DFT results

## monoclinic Mo3W2S6Se4 (Cm)
rev-vdW-DF2 results
E_form: -0.9 eV per atom

## tetragonal Rh3Ir (I4/mmm)
r2SCAN+SOC results
E_form: 0.0 eV per atom

## monoclinic Mo2Cr3V4 (Cm)
DFT-PBEsol results
E_form: -0.1 eV per atom

## tetragonal Zn4Rh5Si (P4/mmm)
rev-vdW-DF2 results
remark: doubtful: it includes the strain energy of another functional's geometry
E_form: -0.5 eV per atom

## tetragonal Na4K3CsSe2Te2 (I4mm)
PBEsol+D3(BJ) results
remark: doubtful: it includes the strain energy of another functional's geometry
E_form: -1.2 eV per atom

## orthorhombic PdNiY2As2 (Pmc2_1)
DFT-PBEsol results
E_form: -1.2 eV per atom

## HfZrV2S8 (C2/m)
r2SCAN+D3(BJ) results
E_form: -1.4 eV per atom

## orthorhombic SnZrAg6Se8 (Amm2)
MS1 results
remark: doubtful: it includes the strain energy of another functional's geometry
E_form: -0.3 eV per atom

## orthorhombic Ag3Ni2Co3 (Cmmm)
DFT (LDA) results
E_form: 0.4 eV per atom

## tetragonal Y2Sb4O8BrCl (I4/mmm)
SevenNet-0 (machine-learned potential) results
E_form: -2.1 eV per atom

## Sc3Rh (Pnma)
vdW-DF2 results
remark: doubtful: it includes the strain energy of another functional's geometry
E_form: -0.6 eV per atom

## RuAl3 (P42/mnm)
DFT-PBEsol results
E_form: -0.4 eV per atom

## monoclinic Ga2Ag2S3O (C2)
optPBE-vdW results
remark: doubtful: it includes the strain energy of another functional's geometry
E_form: -0.8 eV per atom

## monoclinic Sn4Cd2Pb2Te7S (Cm)
DFT-PBEsol results
E_form: -0.3 eV per atom

## orthorhombic SnPd7P2 (Fmmm)
r2SCAN+D3(BJ) results
remark: doubtful: it includes the strain energy of another functional's geometry
E_form: -0.5 eV per atom

## monoclinic Ni2Hf3Si2Ge2 (Cm)
r2SCAN+rVV10 results
E_form: -0.7 eV per atom